tetragonal GdCo2B2 (I4/mmm, #139) was studied in r²SCAN, where its ⟨V_Bader⟩(Gd) equals 16.0 Å³, its ⟨V_Bader⟩(Co) equals 11.2 Å³ and its ⟨V_Bader⟩(B) equals 10.8 Å³.

monoclinic RuSbS (P21/c, #14) was studied in HSE, where its computed minimum vertical gap between the valence and conduction bands equals 1.72 eV, its computed SOC-corrected band gap equals 1.49 eV and its computed smallest same-k valence-to-conduction gap with SOC equals 1.62 eV.

orthorhombic Ti3MoNi (Cmcm, #63) was studied in r²SCAN, where its Ti 3d partial density of states at the Fermi level per eV per Ti atom equals 0.83, its Mo 4d partial density of states at the Fermi level per eV per Mo atom equals 0.42 and its Ni 3d partial density of states at the Fermi level per eV per Ni atom equals 0.44.

Within r2SCAN+U, cubic EuCrF6 (Fm-3m, #225) is found to have a formation energy per atom of -3.47 eV atom⁻¹.

Within r²SCAN, LaPt2Zn (R-3m) is found to have a bare intraband plasma frequency ħω_p of 4.57 eV, a minimum unscreened plasma energy over polarizations of 3.34 eV, a ħω of the lowest plasmon of 11.89 eV, a −ε′/ε″ (633 nm) of 0.10, a solar-weighted absorptance of an optically thick sample of 41 % and a luminous transmittance T_lum for a 10 nm thin film of 25 %.

Sr2Au3AlGe4 (P-4m2) was studied in r²SCAN, where its V/N equals 21.2 Å^3/atom.

C12H24Br2N6S3Zn (R3) was studied in r2SCAN+rVV10, where its bulk elastic modulus equals 16 GPa.

monoclinic PtAuZn (P2/m, #10) was studied in r²SCAN, where its Pt 5d partial density of states at the Fermi level per eV per Pt atom equals 0.17, its Au 5d partial density of states at the Fermi level per eV per Au atom equals 0.076 and its Zn 3d partial density of states at the Fermi level per eV per Zn atom equals 0.007.